We ran r2SCAN+rVV10 on initially bare Al(100), after adsorbing 6.3 Br per nm² (1.27 nm² cell) (remark: a rebuilt layer, which a real surface needn't reach; from a provisional projection) and found that its ⟨ICOHP⟩ of intact Al–Al back bonds, before modification, surface Al sites taking up 1 added Br is -2.02 eV and its mean ICOHP of remaining aluminum–aluminum back bonds after the modification at surface Al attached to 1 added Br is -1.67 eV.